{"formula": "GdVO3", "sg": "Pnma", "case": "(100) surface, 8.4 Å film", "xc": "DFT-HSE06", "remark": "not the ground state; doubtful", "computed Eg [eV]": 2.21}
{"formula": "CrTi4Ge3", "sg": "I4/mcm, no. 140", "xc": "DFT-r2SCAN", "remark": "without LO-TO splitting", "highest optical phonon frequency at Γ [cm^-1]": 337}
{"formula": "Sc2HfSiO7", "sg": "Cm", "xc": "M11", "computed widest DOS gap near the Fermi level EF [eV]": 11.78, "computed HOMO-LUMO energy gap ΔEHL [eV]": 11.78}
{"formula": "Rh2V3Ta3", "sg": "R32, no. 155", "case": "neutral Ta-on-Rh antisite defect, 32-atom supercell, referenced to the pure elements", "xc": "PET-MAD-S 1.6 (machine-learned potential)", "formation energy [eV]": 1.46}
{"formula": "ordered SrPbSTe0.5Se0.5", "sg": "Pm, no. 6", "xc": "DFT-PBEsol", "cell volume per atom [A^3/atom]": 29.1}
{"formula": "Mn3Ba2As2O2", "sg": "I4/mmm, no. 139", "xc": "DFT-PBEsol", "remark": "not the ground state", "net spin moment [μ_B/atom]": 0.80}
{"formula": "Sn2GeS2Se4", "sg": "C2/m, no. 12", "case": "ultrathin sheet, 2 ML", "xc": "SCAN+rVV10", "VBM depth below vacuum [eV]": 6.20}
{"formula": "ZnPd6Si", "sg": "I4/mmm, no. 139", "xc": "DFT-r2SCAN", "enthalpy of formation [eV/atom]": -0.41}